DFT results

## zircon-type ZrSiO$_4$, fluorine-yttrium pair ($\mathrm{F_{O}}$–$\mathrm{Y_{Zr}}$), in its lowest form at each charge
HSE06 hybrid DFT results
remark: the supercell may bias an open shell's anisotropy; not checked against measurements
E$_f$(strained) − E$_f$(unstrained) for q = +1 at E$_F$ = E$_{VBM}$, hydrostatic ΔV/V$_0$ = -1.5%: 196 meV
E$_f$(strained) − E$_f$(unstrained) for q = +1 at E$_F$ = E$_{VBM}$, hydrostatic ΔV/V$_0$ = +1.5%: -195 meV
strain-induced shift in formation energy under +2% in-plane biaxial strain on (001), q = +1, E$_F$ = E$_{VBM}$: -290 meV
E$_{form}$(ε = -1%) − E$_{form}$(ε = 0), uniaxial σ ∥ [100], q = +1, E$_F$ = E$_V$, lowest-energy orientation: 46 meV
E$_{form}$(ε = +1%) − E$_{form}$(ε = 0), uniaxial σ ∥ [100], q = +1, E$_F$ = E$_V$, lowest-energy orientation: -95 meV

## the gas-phase protolysis RhClF5 + HCl → RhCl2F4 + HF
ωB97X-D3(BJ) results
remark: a species has a lower, rearranged form
S(products) − S(reactants) at 298 K and 1 bar: -4.5 J/(mol K)
ΔZPE of reaction: 5.3 kJ mol⁻¹